Simulation summary

Compound	System	Theory	Remark	C_Q(²H) [MHz]	Quadrupolar asymmetry parameter η$_{Q}$
InGaZnO$_{4}$ (amorphous, low density, 4.75 g/cm³)	H atom (neighbours Ga at 1.54 Å (which has 3 O); nearest O at 2.78 and 2.96 Å) at interstitial H (charge -1; as H on metal; nearest metals Ga at 1.5 Å and In at 3.3 Å)	r2SCAN meta-GGA	such values missed their lab check, which had only other elements; a learned potential made the glass; usually not the lowest form at this charge	0.077	0.03